Simulation summary

Within r²SCAN, LaO6SbSi (#149) is found to have a least direct gap in r2SCAN, from whose bands the model starts of 4.88 eV.